Simulation summary

Compound, Symmetry, Method, Remark, Formation enthalpy [eV/atom]
Y9ZnGa2, Cmmm, GGA-PBEsol, -, -0.26
La2Fe2CSi2, C2/m, DFT-LDA, doubtful: it includes the strain energy of another functional's geometry, -0.57
ordered Mo0.5W2.5Nb, Cmcm, PET-OMat-S (machine-learned potential), -, -0.04
ordered ZrIrSi0.75Ge0.25, Pm, r2SCAN meta-GGA, -, -1.15
TiTaWAl, F-43m, r²SCAN+SOC, -, -0.21
Ca3LaRh4Sn8, Cm, GGA-PBEsol, -, -0.73
ordered Hf0.5Zr0.5S1.75Se0.25, Cm, PET-OMAD-S+D3(BJ) (machine-learned potential), -, -1.66
Al3AsSb2, P63mc, r2SCAN meta-GGA, -, -0.34
ordered SrTe0.75Se1.25, P1, rev-vdW-DF2, doubtful: it includes the strain energy of another functional's geometry, -1.28
SnGeTe2, Cmcm, revTPSS, doubtful: it includes the strain energy of another functional's geometry, -0.14
ZrAu2Al, P63/mmc, PET-OMat-S (machine-learned potential), -, -0.57
Nb6Ni7 μ phase, -, GGA-PBEsol, -, -0.25